Simulation summary

EAM (force field) run on orthorhombic TiW₅AlCu (Pmm2) finished: atomic volume = 16.4 Å^3/atom
PET-OMat-S (machine-learned potential) run on BeZnSi2P4 (Ama2) finished: atomic volume = 18.2 Å^3/atom
DFT-PBEsol run on monoclinic SiGeBi₆O₁₄ (C2) finished: atomic volume = 13.4 Å^3/atom
SevenNet-0 (machine-learned potential) run on tetragonal Na₄UO₅ (I4/m) finished: atomic volume = 13.8 Å^3/atom
r2SCAN+rVV10 run on tetragonal SrAg₂GeSi (I4mm) finished: atomic volume = 20.5 Å^3/atom
DFT (r2SCAN) run on hexagonal Ba₂Ag₃HgGa₆ (P6̄m2) finished: atomic volume = 22.0 Å^3/atom
N12 run on orthorhombic TaNb₂Ru₃GeSi₂ (Amm2) finished: atomic volume = 14.8 Å^3/atom
DFT-PBEsol run on monoclinic Ga₃Al₂As₄Sb (Cm) finished: atomic volume = 23.9 Å^3/atom
TM run on UWN4 (P4/mmm) finished: atomic volume = 10.9 Å^3/atom
DFT-PBEsol run on tetragonal Ti₂Si (I4/mcm) finished: atomic volume = 15.1 Å^3/atom
DFT (r2SCAN) run on Ba3SrTaNbO9 (P3m1) finished: atomic volume = 15.6 Å^3/atom
DFT-PBEsol run on tetragonal AgZn₄ (I4/mmm) finished: atomic volume = 14.5 Å^3/atom